Simulation summary

formula; system; functional; remark; harmonic wavenumber [cm-1]
Q³ α-cristobalite SiO2(101) surface (4.9 SiOH nm⁻²); band of the Si-O stretch of OH bonded to Hf and Si (one mode per cell) at the reacting site after the step Hf-O-H* + SiH(NMe2)3 → Hf-O-SiH(NMe2)2* + HNMe2 (earlier: HfCl4 binds at O-H and loses Cl as HCl, then H2O replaces the grafted group's Cl with OH, releasing HCl (three times)), simulation cell of 1.6 nm²; PBEsol; "such values missed their lab check in r2SCAN+rVV10; the product may have lower forms"; 831
(001) face of silicon (2×1 structure, rest of the surface covered with H); "band of the rock of GeH2 bonded to two Ge (mixed with the motion of the slab's own bonds; rock of GeH3 bonded to Ge; one mode per cell) at the reacting site after the step Ge2H6(g) → Ge2H5* + H* (at the two atoms of one dimer (bare Si and bare Ge)), simulation cell of 2.4 nm²"; rev-vdW-DF2; "the product may have lower forms; less sure, as it couples to atoms that were held"; 301
clean (0001) surface of ruthenium; gain peak (mostly the bend of CH bonded to two C and Ru) in the infrared difference spectrum (after less before, reacting groups only, field normal to the surface, 20 cm-1 line width) of the step Cu(acac)2 → Cu(acac)* + acac*, simulation cell of 1.0 nm²; r²SCAN+rVV10; "such values missed their lab check in r2SCAN+rVV10; the product may have lower forms"; 1400